Simulation summary

Compound, Space group, System, Functional, Remark, Result
TiSi2, "Fddd, #70", "freestanding (010) thin film (t = 0.62 nm), shortest axis: a, longest axis: c, atomic layers: 9, termination: Si on both faces (cut 0.72 Å above the next Ti layer), top-face adsorbate: ordered F, coverage: 4.9 atoms/nm², temperature: 300 K, transport direction: [10-1]", r²SCAN, not checked against measurements, ballistic conductance per width G/W at -0.2 eV relative to the Fermi level 3.04 G₀/nm; ballistic conductance per width G/W at -0.1 eV relative to the Fermi level 2.41 G₀/nm; ballistic conductance per width G/W at +0.1 eV relative to the Fermi level 2.30 G₀/nm; ballistic conductance per width G/W at +0.2 eV relative to the Fermi level 2.79 G₀/nm
AlSc, "Pm-3m, #221", "freestanding (111) thin film (t = 1.07 nm), conduction along [1-21] at 300 K, 11 layers of atoms, each face ending in aluminum", r²SCAN, not checked against measurements, ballistic Landauer conductance per width 4.76 G₀/nm; ballistic conductance per unit cross-sectional area 0.344 ×10¹⁵ S/m²; bulk-normalized ballistic conductance per area 0.900; conductivity relative to bulk at the same constant relaxation time 0.515
PdSi, "Pnma, #62", "freestanding (001) thin film (t = 0.61 nm), [100] transport at 300 K, 8 atomic layers, two Si-terminated surfaces with an as-cut outer Si–Pd interlayer distance of 0.73 Å", RPBE on rescaled r²SCAN geometries, not checked against measurements, ballistic conductance per width G/W at -0.2 eV relative to the Fermi level 3.59 G₀/nm; ballistic conductance per width G/W at -0.1 eV relative to the Fermi level 3.23 G₀/nm; ballistic conductance per width G/W at +0.1 eV relative to the Fermi level 4.07 G₀/nm; ballistic conductance per width G/W at +0.2 eV relative to the Fermi level 3.67 G₀/nm
Al2Cu, "I4/mcm, #140", "freestanding (100) thin film (t = 0.8 nm), 8 atomic layers, Al termination on both faces, as-cut d12 = 1.09 Å to the subsurface Al layer, ordered Cl overlayer on the top face, coverage 3.5 atoms nm⁻², T = 300 K, I ∥ [001]", PBEsol on rescaled r²SCAN geometries, not checked against measurements, ballistic conductance per width G/W at -0.2 eV relative to the Fermi level 8.01 G₀/nm; ballistic conductance per width G/W at -0.1 eV relative to the Fermi level 7.87 G₀/nm; ballistic conductance per width G/W at +0.1 eV relative to the Fermi level 7.54 G₀/nm; ballistic conductance per width G/W at +0.2 eV relative to the Fermi level 7.36 G₀/nm
Al3Os2, "I4/mmm, #139", "freestanding (001) thin film (t = 2.83 nm), [010] transport at 300 K, 20 atomic layers, two Al-terminated surfaces with an as-cut outer Al–Os interlayer distance of 1.26 Å", RPBE on rescaled r²SCAN geometries, not checked against measurements, ballistic Landauer conductance per width 19.2 G₀/nm; ballistic conductance per unit cross-sectional area 0.518 ×10¹⁵ S/m²; bulk-normalized ballistic conductance per area 0.965; conductivity relative to bulk at the same constant relaxation time 1.01
WSi2, "I4/mmm, #139", "freestanding (110) thin film (t = 2.95 nm), conduction along [1-1-1] at 300 K, 13 atomic planes thick", PBEsol + non-self-consistent spin-orbit coupling on rescaled r²SCAN geometries, not checked against measurements, ballistic Landauer conductance per width 9.02 G₀/nm; ballistic conductance per unit cross-sectional area 0.237 ×10¹⁵ S/m²; bulk-normalized ballistic conductance per area 1.45; conductivity relative to bulk at the same constant relaxation time 0.751
NbAs, I41md, "free-standing 0.69 nm thick (100) film, 4 atomic layers, with 2.4 N atoms/nm² adsorbed in an ordered layer on the top face, 300 K, current along [010]", r²SCAN, "not checked against measurements; magnetic here, unlike the bulk, perhaps spuriously; functionals differ widely on its moments", ballistic Landauer conductance per width 1.88 G₀/nm; ballistic conductance per unit cross-sectional area 0.210 ×10¹⁵ S/m²; bulk-normalized ballistic conductance per area 4.16; conductivity relative to bulk at the same constant relaxation time 1.46; percentage of ballistic conductance carried by majority-spin electrons 28 %
W2N, "I4_1/amd, #141", "freestanding (100) thin film (t = 0.64 nm), conduction along [010] at 300 K, 3 atomic planes thick", PBEsol on rescaled r²SCAN geometries, not checked against measurements, ballistic conductance per width G/W at -0.2 eV relative to the Fermi level 5.04 G₀/nm; ballistic conductance per width G/W at -0.1 eV relative to the Fermi level 5.90 G₀/nm; ballistic conductance per width G/W at +0.1 eV relative to the Fermi level 5.18 G₀/nm; ballistic conductance per width G/W at +0.2 eV relative to the Fermi level 5.86 G₀/nm
OsSi, Pm-3m, "free-standing 1.1 nm thick (111) film, 13 atomic layers, both faces Si-terminated, 300 K, current along [10-1]", r²SCAN, not checked against measurements, ballistic conductance per width G/W at -0.2 eV relative to the Fermi level 9.33 G₀/nm; ballistic conductance per width G/W at -0.1 eV relative to the Fermi level 9.05 G₀/nm; ballistic conductance per width G/W at +0.1 eV relative to the Fermi level 7.53 G₀/nm; ballistic conductance per width G/W at +0.2 eV relative to the Fermi level 6.80 G₀/nm
Pt2Si, "I4/mmm, #139", "freestanding (001) thin film (t = 3.08 nm), conduction along [110] at 300 K, 21 layers of atoms, each face ending in silicon", RPBE on rescaled r²SCAN geometries, not checked against measurements, ballistic Landauer conductance per width 14.7 G₀/nm; ballistic conductance per unit cross-sectional area 0.364 ×10¹⁵ S/m²; bulk-normalized ballistic conductance per area 0.684; conductivity relative to bulk at the same constant relaxation time 0.516
Pt, "Fm-3m, #225", "freestanding (111) thin film (t = 0.68 nm), 3 atomic planes, ordered array of 7.5 H adatoms per nm² on the upper surface, at 300 K, current flow in the [10-1] direction", r²SCAN on rescaled PBEsol geometries, not checked against measurements, ballistic conductance per width G/W at -0.2 eV relative to the Fermi level 12.6 G₀/nm; ballistic conductance per width G/W at -0.1 eV relative to the Fermi level 12.8 G₀/nm; ballistic conductance per width G/W at +0.1 eV relative to the Fermi level 12.5 G₀/nm; ballistic conductance per width G/W at +0.2 eV relative to the Fermi level 11.7 G₀/nm
ZrSi2, "Cmcm, #63", "freestanding (001) thin film (t = 1.1 nm), conduction along [100] at 300 K, 6 atomic planes thick", RPBE on rescaled r²SCAN geometries, not checked against measurements, ballistic Landauer conductance per width 4.83 G₀/nm; ballistic conductance per unit cross-sectional area 0.338 ×10¹⁵ S/m²; bulk-normalized ballistic conductance per area 0.991; conductivity relative to bulk at the same constant relaxation time 0.831
Pd2Al3, P-3m1, "free-standing 2.06 nm thick (0001) film, 20 atomic layers, both faces Al-terminated and cut 1.02 Å above the next Pd layer, 300 K, current along [11-20]", RPBE on rescaled r²SCAN geometries, not checked against measurements, ballistic Landauer conductance per width 13.8 G₀/nm; ballistic conductance per unit cross-sectional area 0.512 ×10¹⁵ S/m²; bulk-normalized ballistic conductance per area 0.938; conductivity relative to bulk at the same constant relaxation time 0.954
Ag, Fm-3m, "free-standing 0.71 nm thick (111) film, 3 atomic layers, with 6.9 O atoms/nm² adsorbed in an ordered layer on the top face, 300 K, current along [10-1]", r²SCAN, "not checked against measurements; magnetic here, unlike the bulk, perhaps spuriously", ballistic conductance per width G/W at -0.2 eV relative to the Fermi level 4.33 G₀/nm; ballistic conductance per width G/W at -0.1 eV relative to the Fermi level 4.65 G₀/nm; ballistic conductance per width G/W at +0.1 eV relative to the Fermi level 4.62 G₀/nm; ballistic conductance per width G/W at +0.2 eV relative to the Fermi level 5.01 G₀/nm
TaN, "P-6m2, #187", "freestanding (0001) thin film (t = 1.3 nm), 9-atomic-layer slab, Ta termination on both surfaces, ordered O overlayer adsorbed on the upper one at a coverage of 6.7 atoms/nm², 300 K, current ∥ [11-20]", PBEsol on rescaled r²SCAN geometries, not checked against measurements; a slightly lower magnetic state may exist, ballistic Landauer conductance per width 7.98 G₀/nm; ballistic conductance per unit cross-sectional area 0.478 ×10¹⁵ S/m²; bulk-normalized ballistic conductance per area 10.3; conductivity relative to bulk at the same constant relaxation time 9.86
Co, "P6_3/mmc, #194", "freestanding (11-20) thin film (t = 1.1 nm), conduction along [1-100] at 300 K, 9 atomic planes thick", r²SCAN on rescaled PBEsol geometries, not checked against measurements; a lower magnetic state may have been missed, ballistic Landauer conductance per width 13.0 G₀/nm; ballistic conductance per unit cross-sectional area 0.905 ×10¹⁵ S/m²; bulk-normalized ballistic conductance per area 0.879; conductivity relative to bulk at the same constant relaxation time 0.822; percentage of ballistic conductance carried by majority-spin electrons 53 %
Au, "Fm-3m, #225", "freestanding (111) thin film (t = 1.19 nm), 5 atomic planes, ordered array of 6.8 F adatoms per nm² on the upper surface, at 300 K, current flow in the [1-21] direction", PBEsol on rescaled r²SCAN geometries, not checked against measurements, ballistic conductance per width G/W at -0.2 eV relative to the Fermi level 11.3 G₀/nm; ballistic conductance per width G/W at -0.1 eV relative to the Fermi level 10.9 G₀/nm; ballistic conductance per width G/W at +0.1 eV relative to the Fermi level 11.3 G₀/nm; ballistic conductance per width G/W at +0.2 eV relative to the Fermi level 11.2 G₀/nm
CoSi, "P2_13, #198", "freestanding (110) thin film (t = 0.62 nm), 12 atomic planes, Si termination top and bottom (cut 0.58 Å above the next Co/Si plane), top face with an ordered Cl layer of 3.7 nm⁻², 300 K, I ∥ [001]", r²SCAN, "not checked against measurements; magnetic here, unlike the bulk, perhaps spuriously; functionals differ widely on its moments; very sensitive to the Fermi level", ballistic Landauer conductance per width 1.01 G₀/nm; ballistic conductance per unit cross-sectional area 0.126 ×10¹⁵ S/m²; bulk-normalized ballistic conductance per area 1.92; conductivity relative to bulk at the same constant relaxation time 2.76; percentage of ballistic conductance carried by majority-spin electrons 67 %; ballistic conductance relative to the clean film along the same crystal direction 0.573
Al2Au, "Fm-3m, #225", "freestanding (111) thin film (t = 1.73 nm), [10-1] transport at 300 K, 15 atomic layers, two Al-terminated surfaces with an as-cut outer Al–Au interlayer distance of 0.87 Å", PBEsol + non-self-consistent spin-orbit coupling on rescaled r²SCAN geometries, not checked against measurements, ballistic conductance per width G/W at -0.2 eV relative to the Fermi level 12.5 G₀/nm; ballistic conductance per width G/W at -0.1 eV relative to the Fermi level 13.0 G₀/nm; ballistic conductance per width G/W at +0.1 eV relative to the Fermi level 11.7 G₀/nm; ballistic conductance per width G/W at +0.2 eV relative to the Fermi level 11.6 G₀/nm
Ta2N, "P-3m1, #164", "freestanding (0001) thin film (t = 3.92 nm), [11-20] transport at 300 K, 24 atomic layers, two Ta-terminated surfaces with an as-cut outer Ta–N interlayer distance of 1.26 Å", PBEsol + non-self-consistent spin-orbit coupling on rescaled r²SCAN geometries, not checked against measurements, ballistic Landauer conductance per width 24.6 G₀/nm; ballistic conductance per unit cross-sectional area 0.489 ×10¹⁵ S/m²; bulk-normalized ballistic conductance per area 0.747; conductivity relative to bulk at the same constant relaxation time 0.600
Re, P63/mmc, "free-standing 3.11 nm thick (10-10) film, 26 atomic layers, both faces Re-terminated and cut 0.80 Å above the next layer, 300 K, current along [1-210]", RPBE on rescaled r²SCAN geometries, not checked against measurements, ballistic Landauer conductance per width 38.3 G₀/nm; ballistic conductance per unit cross-sectional area 0.948 ×10¹⁵ S/m²; bulk-normalized ballistic conductance per area 0.861; conductivity relative to bulk at the same constant relaxation time 0.703